First-principles data

Formula & Functional & Interfacial energy [J/m²] \\
\hline
VB2 on Si(110) & r2SCAN meta-GGA & 1.21 \\
interface between HfSi and Si (100), with segregated Sn & r2SCAN meta-GGA & 1.82 \\
GdSi on InGaP2(001) & r2SCAN meta-GGA & -0.62 \\
interface between Mo3Ge and InP (100) & r2SCAN meta-GGA & 0.84 \\
interface between HfNi2Ga and β-Ga2O3 (100) & r2SCAN meta-GGA & -0.99 \\
V3Sb on diamond(110) & r2SCAN meta-GGA & 3.02 \\
NbPt2 on β-Ga2O3(-201) & r2SCAN meta-GGA & 1.52 \\
interface between PtTe and ZnO (000-1) & r2SCAN meta-GGA & 1.10 \\
interface between PdTe2 and ZnTe (001) & r2SCAN meta-GGA & 0.69 \\
interface between TiB2 and InAs (110) & r2SCAN meta-GGA & 2.06 \\
interface between Hf2Ga and 3C-SiC (100) & r2SCAN meta-GGA & 1.41 \\
TiIr3 on Si(111) & r2SCAN meta-GGA & 0.14 \\